1. wurtzite AlN (space group P63mc), Be on Al's site next to Mg on Al's site, charge 0, spin 1, about C1 symmetry, nucleus: Al with 4 N at 1.87 to 1.90 Å, 1.89 Å from the atom with the most spin: PBEsol on HSE06 geometries (remark: the isotropic part lacks core polarization) isotropic hyperfine parameter a for ²⁷Al -10.7 MHz, b(²⁷Al) = (A∥ − A_iso)/2 0.42 MHz
2. θ-Al2O3 (space group C2/m, #12), F_O-V_O associate, charge 0, spin 1/2, on the O site with 3 Al at a mean 1.83 Å and the O site with 3 Al at a mean 1.79 Å, about C1 symmetry, nucleus: Al with 3 O at 1.78 to 1.84 Å and 1 Al at 2.46 Å, 2.46 Å from the atom with the most spin: r²SCAN on HSE06 geometries (remark: the isotropic part lacks core polarization) isotropic hyperfine parameter a for ²⁷Al 261 MHz, b(²⁷Al) = (A∥ − A_iso)/2 20.1 MHz